Calculated properties

Q: What does CHGNet 0.3.0 (machine-learned potential) give for AsAu2La2Sn in #187 (-2% biaxial strain in the (0001) plane)?
A: The mean atomic volume is 25.3 Å3/atom.

Task: estimate the LDA result for MgCd2Zn3O6 in Cm (-3% uniaxial strain along [001]).
Answer: computed bandgap 0.40 eV

Q: What does r2SCAN give for Hf2MoN4W in #12 (-1.2% uniaxial strain along [010])?
A: The cell length a is 12.69 angstrom, the unit cell dimension b is 2.907 angstrom, the lattice constant c is 5.117 angstrom, the crystal density is 13.31 g/cm³, the average nearest-neighbor distance ⟨dNN⟩ is 2.213 angstrom and the smallest first-neighbour distance of nitrogen is 2.198 angstrom.

Task: estimate the PBE0@PBE result for Ge3N8Si3 in #174 (+3.6% biaxial strain in the (0001) plane, other dimensions held).
Answer: computed smallest direct gap 4.182 eV